Computed values

- AgZrB (R3m, rhombohedral): r2SCAN first-neighbor distance r(B–B) 1.84 angstrom, Zr–B nearest-neighbor distance 2.51 angstrom, first-neighbor distance r(Ag–Ag) 2.87 angstrom
- TlSi3As3 (Pbam, orthorhombic): r²SCAN+rVV10 first-neighbor distance r(Si–Si) 2.32 angstrom, Si–As nearest-neighbor distance 2.34 angstrom, Tl–As nearest-neighbor distance 3.35 angstrom
- Zn2Mg3Ba4 (C2/m, monoclinic): r2SCAN Mg–Zn nearest-neighbor distance 2.84 angstrom, Ba–Zn nearest-neighbor distance 3.52 angstrom
- AlPt3Rh (Cmcm, orthorhombic): r2SCAN Pt–Al nearest-neighbor distance 2.62 angstrom, Rh–Pt nearest-neighbor distance 2.69 angstrom
- AmPuO3 (Pnma, orthorhombic): r²SCAN+U Pu–O nearest-neighbor distance 2.26 angstrom, Am–O nearest-neighbor distance 2.38 angstrom
- Pu2PdLi3Se6 (C2/m, monoclinic): r2SCAN Pd–Se nearest-neighbor distance 2.54 angstrom, Li–Se nearest-neighbor distance 2.71 angstrom, Pu–Se nearest-neighbor distance 2.89 angstrom
- Cu14PdAs (Amm2, orthorhombic): r2SCAN first-neighbor distance r(Cu–Cu) 2.50 angstrom, Pd–As nearest-neighbor distance 2.55 angstrom
- Ce2KS6 (Immm, orthorhombic): r²SCAN+rVV10 first-neighbor distance r(S–S) 2.08 angstrom, Ce–S nearest-neighbor distance 2.80 angstrom, K–S nearest-neighbor distance 3.30 angstrom
- Zr2MnNa5F15 (Cmcm, orthorhombic): r²SCAN+U Zr–F nearest-neighbor distance 2.04 angstrom, Mn–F nearest-neighbor distance 2.05 angstrom, Na–F nearest-neighbor distance 2.22 angstrom
- Cs2Np3O14Se2 (P-1, triclinic): r²SCAN+U Se–O nearest-neighbor distance 1.69 angstrom, Np–O nearest-neighbor distance 1.77 angstrom, Cs–O nearest-neighbor distance 3.02 angstrom
- SnHfUS6 (P-31c, trigonal): r²SCAN+rVV10 Hf–S nearest-neighbor distance 2.53 angstrom, U–S nearest-neighbor distance 2.55 angstrom, Sn–S nearest-neighbor distance 2.81 angstrom
- SnHfNi2O6 (R3, rhombohedral): r²SCAN+U Hf–O nearest-neighbor distance 2.03 angstrom, Sn–O nearest-neighbor distance 2.03 angstrom, Ni–O nearest-neighbor distance 2.05 angstrom
- NaAg2PdCl8 (P2/m): r2SCAN Pd–Cl nearest-neighbor distance 2.34 angstrom, Ag–Cl nearest-neighbor distance 2.52 angstrom, Na–Cl nearest-neighbor distance 2.66 angstrom
- GaIn2BiSe6 (C2/c, monoclinic): r²SCAN+rVV10 Ga–Se nearest-neighbor distance 2.42 angstrom, In–Se nearest-neighbor distance 2.56 angstrom, Bi–Se nearest-neighbor distance 2.90 angstrom
- Cu2ScYSi2 (P-3m1, trigonal): r2SCAN Cu–Si nearest-neighbor distance 2.36 angstrom, Sc–Cu nearest-neighbor distance 2.82 angstrom, Y–Si nearest-neighbor distance 3.03 angstrom
- CoFe15 (Pm-3m, cubic): r2SCAN Fe–Co nearest-neighbor distance 2.45 angstrom, first-neighbor distance r(Fe–Fe) 2.47 angstrom